First-principles data

HfNbGe₂Si₂ (space group C2), uniaxial strain ε = -0.5% along [010]
functional: DFT-PBE
longest distance from Hf to its first shell of neighbours: 3.353 Å
mean transverse strain: 0.057 %

2H-ZnSe
functional: revPBE
theoretical smallest direct gap: 1.215 eV
expt.: band gap = 2.8 eV (wurtzite)

strontium titanium tin oxide Sr₂TiSnO₆ (space group P4/mmm), sheared by +3.38% between the [001] and [100] axes
functional: PET-OMAD-S+D3(BJ) (machine-learned potential)
energy relative to the unstrained cell: 4.232 meV/atom
shear stress: 3.255 GPa

cubic BaTiO3 (space group Pm-3m), +1.5% biaxial strain in the (001) plane, other dimensions held
functional: optB88-vdW
theoretical smallest direct gap: 1.799 eV
expt.: unstrained BaTiO3 (Pm-3m): band gap = 3.41 eV (thermal gap from high-temperature equilibrium conductivity (above 600 C), conductivity minimum vs PO2)